Simulation summary

TaPtSe4 (space group P2/m) by r²SCAN (remark: doubtful: it includes the strain energy of another functional's geometry) -> E_f -0.55 eV per atom
GaPt9Eu2 (space group Cmmm) by PBE+U -> E_f -0.62 eV per atom
GaAlSb2 (space group Cm) by r²SCAN -> E_f -0.23 eV per atom
In5BP2As4 (space group P1) by PET-OMAD-S+D3(BJ) (machine-learned potential) -> E_f 0.03 eV per atom
Si2AlMo2N5 (space group R3m) by GGA-PBE (remark: doubtful: it includes the strain energy of another functional's geometry) -> E_f -0.43 eV per atom
Pb9Sn4Si3 (space group P3m1) by GGA-PBE (remark: doubtful: it includes the strain energy of another functional's geometry) -> E_f 0.32 eV per atom
Al2BiYO6 (space group P-3m1) by GGA-PBE -> E_f -2.56 eV per atom
HfZr2Se6 (space group P-3m1) by MACE-MPA-0 (machine-learned potential) (remark: doubtful: it relaxed to a cell whose proportions differ from the given one's by over 8%) -> E_f -1.03 eV per atom